* bare Ru(0001) versus dried amorphous SiO2, with strained, exposed Si and 1.4 free OH per nm², initial uptake of tricarbonyl(trimethylenemethane)ruthenium after the inhibitor aniline (100 Pa; a full layer wherever it stays), precursor at 10 Pa: transition-state theory on r2SCAN+rVV10 (no better than guessing on published processes) (remark: this method missed its lab check on sticking probabilities; first steps on ideal surfaces, not a film's selectivity; one patch of a glass that a learned potential made; the slab has a lower form; this approach missed its lab check on selectivity; uptake on Ru(0001) may be too high; uptake on dried SiO2 may be too high) log10 of the uptake rate on Ru(0001) over that on dried SiO2 (150 °C) 12.1